Computed values

- indium(III) nitride, W dopant on an In site (WIn), charge state +3: GGA-PBEsol (remark: from a small supercell, whose images affect the defect strongly; the host's gap nearly or wholly closes in this functional) minimum principal value of the onsite force-constant tensor Φii of the tungsten atom 41.6 eV/Å², on-site force constant of W along the intermediate principal axis 42.7 eV/Å², on-site spring constant k_max of tungsten in the direction of greatest stiffness 42.7 eV/Å²